Calculated properties

| formula | space group | system | theory | remark | result |
|---|---|---|---|---|---|
| reaction Ru(tmm)(CO)3* → Ru(CO)3* + tmm* on Ru(0001) precovered with 7.5 CO per nm² | - | 1.59 nm² cell, tmm: trimethylenemethane | RPBE//rev-vdW-DF2 | a lower path may have been missed; only an estimate, as no saddle converged; the reactant is unbound in this method, so this means little | activation barrier relative to the adsorbed reactant 1.33 eV |
| fluorite calcium fluoride | - | Na_Ca defect, total magnetic moment 1 μB for q = 0 and 0 μB for q = -1 | DFT (r2SCAN) | this method missed its lab check | (0/-) CTL above the VBM 0.26 eV; (0/-) CTL below the CBM 7.78 eV |
| the reaction Al(acac)(CH3)2* → Al(acac)(CH3)* + CH3* on Mo(111) | - | acac: acetylacetonate | harmonic transition-state theory on r2SCAN+rVV10//rev-vdW-DF2 | the same calculation in rev-vdW-DF2 missed its lab check on barriers | log10(k_f/s⁻¹) at 200 °C 5.6; log10(k_f/s⁻¹) at 300 °C 7.1; log10 k_b (s⁻¹ per site, unit coverages) at 300 °C 4.1 |
| a single Cr adatom on Si(100)-(2×1), with one H on each dimer atom | - | - | rev-vdW-DF2 | the same calculation in r2SCAN+rVV10 missed its lab check on metal adatoms; the adatom is metastable, as it's lower once it enters or rearranges the surface; it lies within the top layers, so is no ordinary adatom | adatom adsorption energy, E_ads = E(slab+atom) − E(slab) − E(atom) -1.686 eV |
| anatase TiO2 co-doped with 1 Gd substituting for Ti and 1 interstitial H per 16 formula units | - | lowest-energy ordering sampled, stress-free Pm structure | r2SCAN+rVV10 | not checked against measurements; 4f levels left out | O character of the VBM 0.97; normalised weight w_Ti at the conduction band edge 0.96 |
| amorphous In-Zn-O with In:Zn = 1:5 | - | O atom (bonded to 3 Zn; to 4 Zn without the defect; 1.63 Å from the defect) at interstitial H (charge +1; as a hydroxyl; nearest metals Zn at 2.3 Å, Zn at 2.4 Å, Zn at 2.8 Å, Zn at 2.8 Å and Zn at 2.8 Å) | HSE06 on r2SCAN geometries | such values missed their lab check; a learned potential made the glass | electric quadrupole coupling constant C_Q of the O-17 nucleus 3.76 MHz |
| the gas-phase protolysis RhCl2I + HI → RhClI2 + HCl | - | - | ωB97X-D3(BJ) | - | first reactant's reacting Rh–Cl bond length 2.18 Å; Mayer bond order of the reacting Rh-Cl bond in the first reactant 1.05; first reactant's Hirshfeld charge on rhodium 0.39 e; length of the reacting H–I bond in the second reactant 1.61 Å; H–I Mayer bond order in the second reactant (reacting bond) 0.99 |
| amorphous In-Ga-Zn-O (In:Ga:Zn = 1:2:1) | - | O atom (bonded to 2 In, 1 Ga and 1 Zn at 1.94 to 2.22 Å), defect-free, melt-quenched sample 8 | r2SCAN with semicore states | such values missed their lab check; a learned potential made the glass | electric quadrupole coupling constant C_Q of the O-17 nucleus -2.08 MHz |
| gaseous CHF2Br | - | name: bromodifluoromethane | binary-encounter-Bethe (BEB) theory on Hartree-Fock orbitals with an ωB97M-V threshold | this method missed its lab check | peak value of the total electron ionisation cross-section Q_ion 7.41 Å² |
| A-lanthanum oxide | - | C_La defect, spin-polarized, total moment 1 μB at charge state -2 and 2 μB at charge state -3, not the lowest-energy structure but a metastable one at charge state -2 | DD-r2SCAN | one charge is never the lowest (negative U); the same atoms are lower as another defect; one vibration describes it poorly; such values missed their lab check | Huang–Rhys factor on the q = -2 potential energy surface, starting from the q = -3 structure 45; effective mode energy in charge state -2, one-dimensional -2/-3 configuration coordinate 26 meV; Huang–Rhys factor on the q = -3 potential energy surface, starting from the q = -2 structure 32; effective mode energy in charge state -3, one-dimensional -2/-3 configuration coordinate 35 meV |
| α-cristobalite SiO2(101) with 4.9 single silanols per nm² | - | band of the O-H stretch of weakly hydrogen-bonded OH bonded to Si (the lower in wavenumber of 2 such; one mode per cell) at the reacting site before the step O-SiMe3* + HfCl4 → O-HfCl3* + SiMe3Cl (earlier: SiMe3(NMe2) binds at O-H and loses NMe2 as HNMe2), 1.6 nm² cell | r2SCAN+rVV10 | such values missed their lab check in r2SCAN+rVV10 | harmonic wavenumber 3696 cm-1; harmonic frequency of the deuterated isotopologue (D replacing H) 2692 cm-1 |
| CuCl (110) surface | - | ligand transfer Cl* + Hdmae → dmae* + HCl (dmae = 2-dimethylaminoethoxide), which hands dmae to a top Cu atom (originally bonded to 3 Cl), 1.60 nm² slab cell | r2SCAN+rVV10 | the product has a lower form; the whole slab distorted, so it may not be the real surface | d(N–Cu) of the new bond in the product 2.00 Å |
| Ir(cod)Cp adsorbed on Ir(211) | - | cod: 1,5-cyclooctadiene | RPBE//rev-vdW-DF2 | the same calculation in rev-vdW-DF2 missed its lab check on binding energies; an adsorbate's ring lies on the surface, and has nearly left its metal | free energy of adsorption with harmonic vibrational contributions at 200 °C and 10 Pa 0.21 eV; free energy of adsorption with harmonic vibrational contributions at 300 °C and 10 Pa 0.52 eV; free energy of adsorption with harmonic vibrational contributions at 400 °C and 10 Pa 0.83 eV |
| a shorted capacitor of polar (Pca21) HfO2 (001) between Mo(110) electrodes | - | 8 cation planes thick, bcc Mo strained to fit the film, abrupt single-domain model, polarization counted from cubic fluorite, with 1/2 O added for each outermost cation at its top interface, polarized away from the top interface, planes counted from the interface that the polarization points away from | r2SCAN+rVV10 | not checked against measurements | average cation Bader charge in cation layer 7 2.65 e; average cation Bader charge in cation layer 8 2.29 e |
| ordered Mg0.5Zn0.5O | #26 | C_i defect, alloy with ordered site occupancies | r2SCAN with HSE06 band edges | a lower state may be missing; a charge may not be stable; a further charge may be stable | most positive stable charge state 4 e |
| amorphous In-Ga-O with In:Ga = 3:1 | - | In atom (neighbours O at 2.07, 2.11, 2.12 and 2.14 Å; H at 1.88 Å; nearest metal Ga at 3.04 Å; 1.88 Å from the defect) at an O vacancy holding one H (charge +1; as H on metal; the missing O was bonded to 4 In; nearest metals In at 2.0 Å, In at 2.2 Å, In at 2.4 Å, In at 2.6 Å and In at 3.3 Å) | HSE06 on r2SCAN geometries | such values missed their lab check, which had only other elements; a learned potential made the glass; the sign means little, as η is near 1 | ¹¹⁵In quadrupolar coupling constant C_Q -252 MHz; EFG tensor asymmetry 0.88 |
| bare (10-10) β-Si3N4 | - | Cl atom (bonded to Si; one of 3 alike) of intact adsorbed SiCl4, adsorbate coverage of 0.76 per nm² | r2SCAN ΔSCF on r2SCAN+rVV10 geometries | not checked against measurements; at best metastable, as a reacted form is lower | Cl 2p3/2 XPS chemical shift referenced to the Cl atom bonded to Si in the free SiCl4 molecule 0.04 eV; initial-state contribution to the chlorine 2p3/2 chemical shift from chlorine bonded to silicon in SiCl4 vapour 1.08 eV; final-state component ΔE_final of the Cl 2p3/2 shift from Cl bonded to Si in SiCl4 gas -1.04 eV |
| a free-standing (001) film of 6 cation layers cut from antipolar orthorhombic (Pbca) ZrO2 | - | indexed on a 10.1 × 5.3 × 5.1 Å cell, bare, doped with 1 Ti for Zr per 53 Å² cell, dopants in the second cation layer | r2SCAN+rVV10 | not checked against measurements; includes a lasting rearrangement of the host | mean Ti ECoN 5.5; mean titanium bond length ⟨d⟩ 1.965 Å; average atoms-in-molecules (AIM) charge on titanium 2.30 e; avg. bond-vector change (far from dopants) 0.02 Å |
| the transition state for diffusion of Cl into the Al/Ru-terminated RuAl(110) surface | - | 1.3 Cl atoms/nm², between its most stable site on the surface and that 2.15 to 4.3 Å deep | rev-vdW-DF2 | the saddle leads to a state with a displaced host atom | vertical offset of Cl above the highest atoms of the clean substrate -1.18 Å; shortest d(Cl–Al) 2.27 Å; shortest d(Cl–Ru) 2.32 Å; partial charge on Cl from Bader analysis -0.88 e |
| substitutional nitrogen (N_O) near the interface in an amorphous HfO2-on-InGa3Zn2O8 stack, both layers amorphous | - | z = 2.3 Å into a-InGa3Zn2O8 (z = 0 at interface 1), bonding neighbors: 2 Ga, 1 In | HISS | one site in one model; a metastable level in HSE06; the glass itself may hold the carrier; includes a wider rearrangement of the stack; not converged with the cell's size; its depth differs with its charge; the same calculation in HSE06 missed its lab check | Fermi level above the amorphous InGa3Zn2O8 VBM at which charge states +4 and +3 have equal formation energy 2.96 eV |
| gaseous Au2(C10H17N2)2 in the saturated vapor over solid Au2(C10H17N2)2 (C10H17N2 has SMILES CC1(C)CC2CC(C)(C)[N-]C2=N1) | - | molecular solid, Pbca (No. 61), 4 formula units per unit cell | r2SCAN+rVV10//rev-vdW-DF2 | the same calculation in rev-vdW-DF2 missed its lab check on differences between like compounds; melting and decomposition are ignored | gas-phase mole fraction at the 1 Torr saturation temperature 1 |
| CCHCHCHC adsorbed on the Al/Co-terminated (110) surface of CoAl precovered with Al at 13.2 nm⁻² | - | slab cell with a surface area of 0.91 nm² | rev-vdW-DF2 | - | d_min(C–Al), adsorbate C to surface Al 1.97 Å; maximum C-C bond length within the adsorbate 1.42 Å; maximum C-H bond length within the adsorbate 1.10 Å |
| monoclinic ZrO2(-111) hydroxylated to 4.5 bridged OH groups/nm² | - | surface O atom (bonded to 3 Zr, and to Si of the adsorbate; 0.8 Å below the adsorbate-free surface's top heavy atom) beside intact adsorbed Si(OEt)4, adsorbate coverage of 0.75 per nm² | r2SCAN ΔSCF on r2SCAN+rVV10 geometries | its lab check passed, but had no case like this; a bond of the surface opens | E_B(O 1s) (adsorbate-free surface E_vac = 0, calibrated to one experimental line) 535.55 eV; ΔBE(O 1s) vs. the substrate peak 0.89 eV; initial-state contribution to the substrate-referenced oxygen 1s binding-energy shift 0.44 eV; final-state component of the O 1s CLS (referenced to the substrate line) 0.45 eV |
| gaseous Fe(dmbd) | - | name: (2,3-dimethylbutadiene)iron | G0W0@ωB97X-D3(BJ)//ωB97X-D3(BJ) | not checked against measurements | binding energy of occupied level 31 counted down from the HOMO, degenerate levels counted once 25.6 eV |
| clean Ta(110) single-crystal surface | - | ordered monolayer of the carboxylic acid C12H24O3 (R-COOH → RCOO* + ½ H2, R = 11-hydroxyundecyl), molecules packed at 3.72 per nm², 2 to a cell | rev-vdW-DF2 | this kind of calculation missed its lab check; such tilts were far too large; a carboxylate has bent over, and binds through its carbon too | average cant angle of the tails, measured from the surface normal 50.5 ° |
| reconstructed clean m-HfO2(001) surface, subsequently with O exchanged for 2 F (11.4 per nm²) | - | recoil ejection of HfF from the surface, HfF (bridging ligands included) given a 22.13 eV kick normal to and out of the surface, 3 Hf-O, 3 Hf-F and 1 F-Hf bonds to the surface, Hf lying 1.41 Å below the top atom, 1.06 nm² lateral cell, 0 K, one MD run, desorbing fragment = kicked atoms with retained ligands, minus any that broke loose | r2SCAN molecular dynamics | may be off, as the trajectory didn't conserve energy well | force pulling the departing fragment back at t = 117.57 fs 1.50 eV/Å; force pulling the departing fragment back at t = 142.71 fs -0.41 eV/Å; force pulling the departing fragment back at t = 169.12 fs 4.41 eV/Å; force pulling the departing fragment back at t = 202.34 fs 2.59 eV/Å; force pulling the departing fragment back at t = 242 fs -2.34 eV/Å; force pulling the departing fragment back at t = 278.97 fs -0.61 eV/Å |
| N on O's site near the interface of amorphous HfO2 on amorphous SiO2 | - | 1.3 Å into the amorphous HfO2 from interface 1, at a site bonded to 3 Hf, Fermi level at the VBM of amorphous HfO2, against N2 molecules and O2 molecules | hybrid DFT (HSE06) | one site in one model; a nearby site is lower; a lower state of another sort isn't counted; includes a wider rearrangement of the stack; not converged with the cell's size; not checked against measurements | formation energy for a defect charge of +4 -2.19 eV |
| oxygen vacancy with 2 incorporated fluorine atoms near the interface of amorphous ZrO2 on amorphous Al2O3 | - | 0.1 Å into the a-Al2O3 from interface 1 | DFT (r2SCAN) | one site in one model; shallow levels aren't counted; includes a wider rearrangement of the stack; its depth differs with its charge | q(E_F = E_VBM), a-ZrO2 1 e; stable charge state with the Fermi level at the conduction band minimum of a-ZrO2 0.00 e |
| silicon monovacancy near the interface of HfO2 with the (001) face of silicon | - | 4.6 Å into the Si from interface 2, the lower (001) face of Si against HfO2, at a site bonded to 4 Si | hybrid DFT (HSE06) | one site in one model; shallow levels aren't counted; a nearby site is lower; a lower state of another sort isn't counted; the defect moves or rebonds away from this site | preferred charge state for a Fermi level at the Si valence-band edge 0.00 e; equilibrium defect charge for the Fermi level at E_C of Si -2 e |
| reaction Ti(N(CH3)2)3(Cp)* → Ti(N(CH3)2)3* + (Cp)* on Si-terminated C54-TiSi2(111) precovered with 13.2 H per nm² | - | slab cell with a surface area of 1.82 nm² | rev-vdW-DF2 | this method missed its lab check on clean surfaces' barriers; the surface itself rearranges; the layer rearranges into a lower form than its reference; counts from the reactant's rearranged layer; the top may be too high, as its layer is in a higher form than the reactant's; the search may have missed a lower arrangement of the layer; may include a further rebuilding of the surface | activation barrier relative to the adsorbed reactant 1.55 eV |
| vanadium nitride | #187 | Zr_V defect | PBEsol on r2SCAN geometries | not checked against measurements | solution energy of Zr relative to bulk Zr and bulk V 1.38 eV |
| aqueous conversion of [Y(C2H4NO2)(OH)(H2O)5]⁺ (dodecahedral, singlet, ligand bound by 1 amine N and 1 carboxyl O) to [Y(C2H4NO2)(OH)(H2O)6]⁺ (square antiprismatic, singlet, ligand bound by 1 carboxyl O) | - | balanced by liquid water; ligand, in any protonation state: glycinate | ωB97M-V/SMD//B3LYP-D4 with no outer waters | not checked against measurements | standard-state Gibbs free energy change (25 °C) 18.1 kJ/mol |